Calculated properties

When Mg2SiSe4 (Pnma) is calculated with r2SCAN meta-GGA, the hydrogenic donor binding energy is 81.6 meV, the effective Bohr radius of a hydrogenic donor is 8.7 Å and the static dielectric constant for point-charge screening is 10.1.